Computed values

Crystal	Space group	Case	Theory	Remark	Result
the Σ33 (118)[1-10] symmetric tilt grain boundary in fcc Cu	-	-	PBEsol	the same calculation in r2SCAN missed its lab check; a lower structure may exist; may depend on the cell's size	grain boundary energy per unit area 0.713 J/m²
an adlayer of CO on Pt(111)	-	1.29 nm² cell	RPBE//rev-vdW-DF2	-	E_ads per adsorbate at 13.2 nm⁻² (average, negative = bound) -0.62 eV; E_ads per adsorbate at 14.8 nm⁻² (average, negative = bound) -0.44 eV
the aqueous cleavage of the Si-H bond of SiH(SiH3)2-H (a cluster model of silicon) by HF2⁻	-	2 further explicit waters, etchant at 1 mol/L, associative path	ωB97M-V/C-PCM//B3LYP-D4	this method missed its lab check	G_rel of the reactant complex (RC) at 25 °C, with the infinitely separated reactants set to zero 35.2 kJ/mol; Gibbs free energy of the first transition state (Si-F bond formation) relative to the separated reactants at 25 °C 71.1 kJ/mol; Gibbs free energy of the intermediate (adduct) relative to the separated reactants at 25 °C 60.8 kJ/mol; G(TS2) − G(separated reactants) for the Si–H bond-breaking and H-transfer step at 25 °C 78.3 kJ/mol; G_rel of the product complex (25 °C, reference: infinitely separated reactants) -46.6 kJ/mol
Si(100) 2×1 with both atoms of every dimer bearing one H	-	etch step (*Ge)2(*GeH)SiF + HF(g) + H2O(g) → (*Ge)2SiF2 + *GeH2 + H2O(g) (HF breaking the Si-Ge dimer bond, with H2O as the proton's relay; Ge in place of three of the site's Si neighbours), in-plane supercell area: 1.18 nm2	HSE06-D3(BJ)//r2SCAN+rVV10	r2SCAN+rVV10 missed its lab check on barriers; a higher saddle may lie on the way; a lower path may exist; the saddle covers only a later part of the step; the saddle covers only part of the step	reverse activation barrier relative to the adsorbed products 1.66 eV
isolated neutral B–Ar atom pair	-	zero of energy at infinitely separated atoms, lowest electronic state obtained	scalar-relativistic MP2	not checked against measurements	interaction potential at an internuclear distance of 0.3 Å 965.9 eV; interaction potential at an internuclear distance of 0.35 Å 672.4 eV; interaction potential at an internuclear distance of 0.4 Å 483.1 eV; interaction potential at an internuclear distance of 0.45 Å 358.5 eV; interaction potential at an internuclear distance of 0.5 Å 274.7 eV; interaction potential at an internuclear distance of 0.6 Å 173.7 eV
TaC	Fm-3m	Pt diffusing by the vacancy mechanism, on the C sublattice, in a pair with one C vacancy	PBEsol on r2SCAN geometries	the same calculation in r2SCAN missed its lab check	diffusion activation energy at constant vacancy concentration 3.23 eV
OH-terminated amorphous TiO2 (4.1 OH nm⁻²)	-	reaction MoCl5 → MoCl4* + Cl* (with one of the surface's O pulled off it and onto the Mo), lateral cell area 1.46 nm², under 10 Pa of gas	transition-state theory on optB88-vdW//r2SCAN+rVV10	r2SCAN+rVV10 missed its lab check on sticking probabilities; a higher saddle may lie on the way; one patch of a glass that a learned potential made; other bonds change too	decadic logarithm of the reverse reaction rate constant, k in s⁻¹, at 250 °C 5.8
amorphous InGaZnO4 (cooled at 3 K/ps)	-	O atom (bonded to 2 In and 1 Ga; 3.68 Å from the defect) at an O vacancy holding one H (charge -1; as H on metal; the missing O was bonded to 1 Ga and 3 Zn; nearest metals Zn at 2.0 Å, Ga at 2.0 Å, In at 2.1 Å, Zn at 2.8 Å and Ga at 2.9 Å)	r2SCAN	not checked against measurements; a learned potential made the glass; metals trap two of the electrons, and in HSE06 such forms are almost never as stable as charge +1; without the cell's charged background, about 0.2 eV higher per unit of positive charge; with the core hole its sign may differ	initial-state chemical shift of the O 1s binding energy from its mean in the defect-free film -0.43 eV; change in the atom's initial-state O 1s binding energy on introducing the defect -0.07 eV
amorphous HfO2 between TaN(001) electrodes with 4.8 more O per nm²	-	Ta atom (bonded to 5 N at 2.17 to 2.27 Å and 1 Ta at 2.85 Å; 2.1 Å from the defect's centre; 4.5 Å into the electrode from the electrode's outer plane) at an N vacancy (4.4 Å into the electrode from the electrode's outer plane) in a stack	LAK ΔSCF on r2SCAN geometries	atoms' shifts narrowly missed their lab check; one small model of the interface; the stack has a lower, rebuilt form	ΔBE (Ta 4f, same atom, with defect minus without) -0.57 eV
H3PO4-promoted Si–N hydrolysis of the silicon nitride model cluster Si(NH2)3-NH2 in water	-	plus 3 explicit H2O, etchant conc. 1 M, proceeding associatively	r2SCAN-D4/SMD//B3LYP-D4	this method missed its lab check	G_rel of the reactant complex (RC) at 25 °C, with the infinitely separated reactants set to zero -30.2 kJ/mol; Gibbs free energy of the first transition state (Si-O bond formation) relative to the separated reactants at 25 °C 5.9 kJ/mol; ΔG for forming the first intermediate, an adduct, from the separate reactants at 25 °C -35.6 kJ/mol; G_rel of the 2nd TS (H transfer, 25 °C, reference: reactants at infinite separation) -21.3 kJ/mol; free energy of intermediate 2 (an adduct) with respect to the isolated reactants at 25 °C -24.0 kJ/mol; Gibbs energy of the third reaction intermediate (adduct) minus the summed Gibbs energies of the individual reactants at 25 °C -84.0 kJ/mol
hafnon (HfSiO4)	-	Va_O center, charge 0, atom: O with 1 Si at 1.65 Å and 2 Hf at 2.12 to 2.22 Å, 2.4 Å from the defect	PBEsol ΔSCF on r2SCAN geometries	such values missed their lab check	ΔEB(O 1s) relative to the perfect crystal 0.19 eV
H abstraction from adsorbed SiH3OC(CH3)(CHC(CH3)(O)), giving SiH2OC(CH3)(CHC(CH3)(O))* + H*, on Mo(110)	-	-	optB88-vdW//rev-vdW-DF2	the same calculation in rev-vdW-DF2 missed its lab check; it probably has a faster way to split	ETS − E(gas-phase reactant) -4.16 eV
single F atom adsorbed on the S side of free-standing 2H Janus MoSSe monolayer	-	-	HSE06	not checked against measurements	binding energy of the free neutral atom to the sheet (positive if bound) 1.10 eV
RuH + PF3 dissociation channel of the isolated RuH(PF3) molecule	-	-	ωB97M-V//ωB97X-D3(BJ)	not checked against measurements	ΔE_diss(0 K) 1.93 eV
beta-Si3N4	P63/m	Ga_Si center, charge 0, spin 1/2, about Cs symmetry, nucleus: N with 3 Si at 1.74 to 1.76 Å, 2.82 Å from the atom with the most spin, mean of 2 alike	PBEsol on HSE06 geometries	-	isotropic hyperfine parameter A_iso of ¹⁴N 4.35 MHz; b(¹⁴N) in A∥ = a + 2b 5.27 MHz; e²Qq/h (¹⁴N) -1.32 MHz; Voronoi atomic spin population ρ 0.101 electrons
wurtzite AlN with Lu on 33.3% of the cation sites	-	(0001) film at -1% biaxial strain, one quasi-random Al32Lu16N48 cell, lowest unconstrained path found for polarization reversal in 48 formula units	HSE06 on r2SCAN+rVV10 geometries	not checked against measurements	switching barrier Eb 43.0 meV per formula unit
Sc,Ta-codoped polar orthorhombic HfO2 (Pca2₁) with 6.25% Sc and 6.25% Ta on the cation sites	-	zero external stress, one Hf28Sc2Ta2O64 SQS supercell, one domain, index 1 for the long axis and 3 for the polar axis, pointing along P relative to fluorite	r2SCAN	not checked against measurements	piezoelectric charge constant d33 -1.5 pm/V; piezoelectric charge constant d31 -4.3 pm/V; piezoelectric charge constant d32 -1.7 pm/V; piezoelectric charge constant d15 -3.6 pm/V; piezoelectric charge constant d24 6.7 pm/V; thin-film piezoelectric coefficient d33,f along c, substrate-clamped -3.14 pm/V
gas-phase dissociation AlCpCl → AlCl + Cp	-	-	CCSD(T)//ωB97X-D3(BJ)	not checked against measurements	ΔE_diss(0 K) 1.54 eV
first transition state in the aqueous cleavage of the Si-N bond of SiH3-NHSiH3 (a cluster model of hydrogen-rich nitride or polysilazane) by HF	-	3 further explicit waters, etchant at 1 mol/L, associative path; at this point: Si-F forms	B3LYP-D4/C-PCM	-	Si–N distance to the leaving group 1.841 angstrom; magnitude of the imaginary vibrational frequency 95 cm⁻¹; forming Si–F bond distance 2.449 angstrom; angle of the bond being formed to the leaving-group bond 74 °
amorphous gallium zinc oxide with an atomic Ga:Zn ratio of 5:1	-	O atom (bonded to 2 Ga and 1 Zn; 3.32 Å from the defect) at an O vacancy (charge +2; the missing O was bonded to 1 Ga and 2 Zn; nearest metals Ga at 2.3 Å, Zn at 2.9 Å, Ga at 2.9 Å, Zn at 2.9 Å and Ga at 3.3 Å)	r2SCAN	not checked against measurements; a learned potential made the glass; without the cell's charged background, about 0.2 eV higher per unit of positive charge; with the core hole its sign may differ	initial-state chemical shift of the O 1s binding energy from its mean in the defect-free film 0.44 eV; change in the atom's initial-state O 1s binding energy on introducing the defect 0.06 eV
H⁺ fragment ion production via e⁻ + AlH(OH)2 → Al(OH)2 + H⁺ + 2e⁻ in the gas phase	-	-	CCSD(T)//ωB97X-D3(BJ)	not checked against measurements	thermochemical onset at 0 K 17.28 eV
hydroxylated α-Al2O3(0001), with 15.3 bridging OH per nm²	-	band of the antisymmetric deformation of SiH3 bonded to O (2 modes per cell) at the reacting site after the step O-H* + SiH3(NSi2H6) → O-SiH3* + disilazane, 1.4 nm² cell	r2SCAN+rVV10	the product may have lower forms	fraction of the band's vibrational character from the assigned motion 77 %
amorphous SiO2 with 4.1 OH per nm²	-	reaction [CHO2]* + HfCl4 → Cl* + [CHO2]HfCl3 at a full inhibitor layer of HCOOH (bound by HCOOH + OH* → CHO2* + H2O; 4.1 per nm²), 1.45 nm² cell, gas at 10 Pa	transition-state theory on ωB97M-V//r2SCAN+rVV10	not checked against measurements; from a constrained structure, not a true saddle; one patch of a glass that a learned potential made; the slab has a lower form; with estimated vibrations	common logarithm of the net per-site reaction rate in s⁻¹ at 150 °C, competition from other reactions ignored -3.3; common logarithm of the net per-site reaction rate in s⁻¹ at 250 °C, competition from other reactions ignored -0.7; common logarithm of the net per-site reaction rate in s⁻¹ at 350 °C, competition from other reactions ignored -0.7
2H-WSe2 (P63/mmc) with V on 3.12% of the W sites (5.0×10²⁰ cm⁻³)	-	bulk layered crystal, periodic array of neutral dopants, at the undoped r2SCAN+rVV10 lattice, no spin-orbit coupling	LAK on r2SCAN+rVV10 geometries	not checked against measurements	hole–dopant coupling strength (RMS matrix element × cell volume, Δk = 0.95 Å⁻¹, 0.27 eV from the VBM) 48 eV Å³
Co/Si-terminated CoSi2(110) with one Co atom 1.9 Å below the surface replaced by C	-	-	RPBE on rescaled rev-vdW-DF2 geometries	the same calculation in rev-vdW-DF2 missed its lab check on pure metals	formation energy of substitutional C from gaseous CH4, yielding 2 H2(g) and ferromagnetic bulk Co 4.18 eV; segregation energy E_seg with respect to the same type of site at a depth of 3.8 Å (negative if this site is favoured) -0.36 eV
TiCl4 on (131)-oriented C54 TiSi2 with a mixed Si/Ti terminating layer (crystal axes chosen so that a < b < c)	-	-	detailed balance with unit sticking on rev-vdW-DF2	this method missed its lab check on binding energies	log₁₀ of the desorption rate coefficient in s⁻¹ at 200 °C -16.9; log₁₀ of the desorption rate coefficient in s⁻¹ at 300 °C -11.0; log₁₀ of the desorption rate coefficient in s⁻¹ at 400 °C -6.9
the aqueous reaction H2SO4 + Sn(OH)2(CH3)(OSn(OH)2(CH3)) → Sn(OH)3(CH3) + Sn(OH)2(CH3)(OS(O)2(OH))	-	undissociated molecules at 1 mol/L in pure water, no explicit solvent	PBE0-D3(BJ)/SMD//B3LYP-D4	checked against only a few measurements	reaction free energy at 25 °C -47.0 kJ/mol
monoclinic HfO2	P21/c	Mg on Hf's site next to interstitial H, charge 0, spin 1/2, about C1 symmetry, nucleus: O with 3 Hf at 2.08 to 2.15 Å and 1 O at 2.34 Å, 2.34 Å from the atom with the most spin	PBEsol on HSE06 geometries	this charge is never the stable one	¹⁷O A_iso -26.8 MHz; axial component of the ¹⁷O hyperfine tensor, (A∥ − A_iso)/2 -41.7 MHz; electric quadrupole interaction constant eQV_zz/h of O-17 -3.87 MHz; Voronoi atomic spin population ρ 0.267 electrons
amorphous indium gallium zinc oxide with an atomic ratio of In:Ga:Zn = 2:1:1	-	O atom (bonded to 1 In, 1 Ga and 1 Zn; 3.20 Å from the defect) at interstitial H (charge -1; as H on metal; nearest metals Ga at 1.6 Å, In at 2.1 Å, Ga at 2.9 Å, Ga at 3.3 Å and Ga at 3.7 Å)	r2SCAN	such values missed their lab check; a learned potential made the glass; usually not the lowest form at this charge; includes a lasting rearrangement of the glass	NQCC C_Q for ¹⁷O 4.76 MHz; EFG asymmetry parameter η 0.81
gas-phase dissociative electron attachment e⁻ + MoO(OEt) → MoO⁻ + OEt	-	-	B2GP-PLYP-D3(BJ)//ωB97X-D3(BJ)	not checked against measurements; a ground state's spin is unsure; a structure keeps a stray imaginary mode	thermochemical onset at 0 K 3.60 eV
CF3CHO⁻(g) → CF2CHO⁻(g) + F(g)	-	parent molecule: trifluoroacetaldehyde	ωB97M-V//ωB97X-D3(BJ)	not checked against measurements	dissociation energy D_0 3.64 eV
gas-phase reaction SiCl3(CH2CH2CH3) + Si(O)(OSiH3)3 → SiCl3(CH2CH2CH2) + Si(OH)(OSiH3)3	-	second reactant: a molecular model of a non-bridging oxygen, which is an Si-O radical; surface modeled: silica	ωB97M-V//ωB97X-D3(BJ)	-	Eckart tunneling correction factor for the highest transition state at 100 °C 1; Eckart tunneling correction factor for the highest transition state at 200 °C 1; Eckart tunneling correction factor for the highest transition state at 300 °C 1; Eckart tunneling correction factor for the highest transition state at 400 °C 1